formula & space group & functional & result \\
\hline
Cs2CdBr4 & I4/mmm & HSE06 & calculated band gap 3.52 eV \\
Li$_{2}$NiCl$_{4}$ & Cmmm, No. 65 & r²SCAN+U & volume 18.7 Å³/atom \\
Be$_{5}$Ge$_{3}$Si$_{2}$N$_{10}$ & P1, No. 1 & PBE & calculated band gap 3.96 eV \\
Ca$_{5}$GeAs$_{2}$ & Cmcm, No. 63 & r²SCAN+rVV10 & density 3.28 g/cm³; cohesive energy 3.79 eV/atom; states at Fermi level 0.042 per eV per atom \\
CsFeO$_{2}$ & C2/c, No. 15 & r²SCAN+U & volume 21.2 Å³/atom \\
ScVIr$_{5}$B$_{3}$ & Cmmm, No. 65 & PBE & largest atomic moment 1.39 μB; magnetisation 0.00 T; size of the spin polarisation at Fermi level 0.0 %; lead of parallel spins over the best other order -36 meV per magnetic atom \\
perovskite KCuF3 & I4/mcm & a test of r²SCAN's magnetic order (no splitting calculated) & mean altermagnetic splitting in HSE06 0.000 eV \\
CaMoO$_{3}$ & R$\bar{3}$c, No. 167 & r2SCAN & largest atomic moment 0.85 μB; magnetisation 0.00 T; size of the spin polarisation at Fermi level 0.0 %; lead of parallel spins over the best other order -159 meV per magnetic atom \\